When La2ZnTi2O8 (space group P-4m2) is calculated with r2SCAN, the static permittivity is 24.0.
We ran r2SCAN on triclinic LaCuW2O8 (space group P-1) and found that its static permittivity is 14.9.
We ran r2SCAN on LiInW2O8 (space group C2/c) and found that its static permittivity is 14.7.
When trigonal WMo2Te2Se4 (space group P3m1) is calculated with r2SCAN and r2SCAN+rVV10, the static permittivity is 13.6.